Simulation summary

V3Si (Pm-3n), randomly placed V atoms on Si sites, 6.2 per 100 lattice sites, or 25% of the Si sites
functional: PBEsol
density: 6.13 g/cm³
volume change from the perfect crystal with as many sites (uncertain by 0.5 points or more): 0.7 %

tetragonal (P42/nmc) ZrO2 with Y on 3.12% of the cation sites, Gd on 3.12% of the cation sites and compensating vacancies on 1.56% of the O sites, stress-free, one quasi-random Zr30YGdO63 cell
functional: r²SCAN+rVV10
density: 6.135 g/cm³
effective polar phonon frequency: 225 cm-1

crystalline BiRh(O₂CCF₃)₄, molecular crystal, C₂ᵥ⁹ (Pna2₁), Z = 4
functional: rev-vdW-DF2
density: 3.209 g/cm³
shortest lattice constant: 9.880 Å
middle lattice constant: 12.345 Å
longest lattice constant: 12.965 Å

Cu (Fm3̄m, no. 225), random substitution of copper by platinum, N_defects/N_sites = 2.9/100
functional: PBEsol
density: 9.78 g/cm³
volume change from the perfect crystal with as many sites (uncertain by 0.5 points or more): 1.5 %